Calculated properties

compound  system  theory  remark  mean bromine–strontium ICOHP for added bromine that is 2-fold coordinated by strontium and sits over 0.6 Å below at least one of those atoms [eV]  average ICOBI-derived bond order between added Br and its bonded Sr neighbors (2 in all, at least one more than 0.6 Å above it)
tetragonal SrTiO3(001) surface with SrO termination, bare to begin with, plus 7.4 adsorbed HBr per nm²  cell area 1.21 nm²  r²SCAN+rVV10  a rebuilt layer, which a real surface needn't reach; from a provisional projection  -1.06  0.17